When the etch step (*O)SiF3 + HBr(g) → *OH + SiBrF3(g) (HBr breaking the last Si-O back bond; once the site has reacted with 2 HF) on OH-terminated amorphous SiO2 (4.1 OH nm⁻²) (initial d(Si-F) = 1.56, 1.57, 1.57 Å and d(Si-O) = 1.60 Å at the reacting Si, 1.60 Å bond broken, cell area 1.45 nm²) is calculated with r2SCAN+rVV10 (remark: one patch of a glass that a learned potential made; one site of one small amorphous model; the surface is metastable, as it has a lower form), the newly formed O–H bond distance in the product state is 0.98 Å.